amorphous TiO2 network, reaction Ti-O + H2O → Ti-OH + H-O of one molecule with one Ti-O bond, post-reaction structure, one 1.92 Å bond selected for a low transition state, 5 O on the attacked Ti, 3 Ti on the leaving O, angles to that bond at O of 105° and 114°
functional: r²SCAN+rVV10
remark: a learned potential made the glass; other bonds change too; the attacked bond doesn't fully break
distance from the attacked Ti to the leaving O: 2.08 Å
distance from the attacked Ti to the molecule's O: 2.10 Å
distance from the molecule's O to the transferred H: 2.17 Å
distance from the leaving O to the transferred H: 1.00 Å